DFT results

With DFT (r2SCAN), we obtain for ScMnGa (P4/nmm) a density ρ of 5.22 g/cm3, a cohesive energy of the solid of 3.84 eV atom⁻¹ and a Fermi-level density of states of 0.49 per eV per atom.
With hybrid DFT (HSE06), we obtain for CaZnO₂ (No. 141) a computed minimum direct band gap of 4.61 eV, a density ρ of 4.82 g/cm3 and an energy relative to competing phases of 98 meV/atom.
With DFT (r2SCAN), we obtain for Li₃BiN₂ (No. 8) a formation energy per atom of -0.2 eV atom⁻¹.
Calculations on Y₆NiGaGe (No. 71) with DFT (r2SCAN) yield an atomic volume of 26 A^3/atom.
Calculations on ScCrN2 (C2/c) with r²SCAN+rVV10 yield a current spin polarization along the optimal direction of 0.0 %, a maximum altermagnetic splitting ΔE_max of 0.00 eV, an average altermagnetic spin splitting of 0.000 eV and a stabilization energy of the best altermagnetic state over the best non-altermagnetic state of -8.0 meV per magnetic atom.
With DFT (r2SCAN), we obtain for Li₄Ca₃O₂(BO₃)₂ (No. 12) a density ρ of 2.66 g/cm3, an energy relative to competing phases of 64 meV/atom and a cohesive energy of the solid of 5.51 eV atom⁻¹.
With DFT (r2SCAN), we obtain for CsAgCl₂ (No. 205) a density ρ of 3.40 g/cm3, an energy relative to competing phases of 79 meV/atom and a cohesive energy of the solid of 2.93 eV atom⁻¹.
With DFT (r2SCAN), we obtain for MnCo₂B₃ (No. 62) a total magnetic moment per atom of 0.4 Bohr magnetons per atom.
Calculations on Ir2FeGa (Fm-3m) with DFT (PBE) yield a density ρ of 15.18 g/cm3, an energy relative to competing phases of 31 meV/atom, a cohesive energy of the solid of 5.76 eV atom⁻¹ and a Fermi-level density of states of 0.77 per eV per atom.
Calculations on Na₄Ra₂SnAs₄ (No. 169) with r²SCAN+rVV10 yield a computed energy band gap of 0.6 eV.
Calculations on NiCrO3 (R3c) with a test of r²SCAN+U's magnetic order (no splitting calculated) yield a mean altermagnetic spin-splitting energy calculated with the HSE06 hybrid functional of 0.000 eV.
With r²SCAN+rVV10, we obtain for Ho₅O₅Br₃Cl₂ (No. 85) (remark: 4f moments left out) a total magnetic moment per atom of 0.0 Bohr magnetons per atom.